Calculated properties

1. α-zirconium, +1% uniaxial strain along [11-20]: r2SCAN density of states within about 0.2 eV of the Fermi energy 0.852 states/eV per atom, average electron speed at the Fermi level 3.752 10⁵ m/s, strain energy 0.859 meV/atom, applied uniaxial stress (σ > 0 for tension) 1.158 GPa
2. Mo3IrPt2Si3 [P3m1]: PET-OMat-S (machine-learned potential) stiffness matrix element C11 247.2 GPa, stiffness matrix element C12 181.8 GPa, stiffness matrix element C13 144.0 GPa, stiffness matrix element C33 284.8 GPa, stiffness matrix element C44 -0.88 GPa
3. MnFe2Co3Ni6 [Pmm2], on the lattice of MnFe2Pt3Ni6: PBE magnetic moment 1.5 μB/atom
4. 1T-vanadium(IV) sulfide [P-3m1], on the lattice of VSe2: LDA density of states within about 0.2 eV of the Fermi energy 0.852 states/eV per atom, average electron speed at the Fermi level 2.597 10⁵ m/s, largest local spin magnetic moment μ_spin 0.014 μB, spin polarization near the Fermi level 5.56 %
5. K4CrPtF12 [R-3m]: r2SCAN (remark: doubtful: it includes the strain energy of another functional's geometry) ΔEf -2.7 eV per atom
6. hcp elemental magnesium: vdW-DF-cx min. optical phonon freq. at Γ (imag. as negative) 153.1 cm^-1
7. Zn2As3I [C2/c], +0.75% uniaxial strain along [010]: PET-OMat-S (machine-learned potential) volume per atom 24 Å^3/atom
8. WMnFe4 [P63mc]: PBE magnetic moment 1.0 μB/atom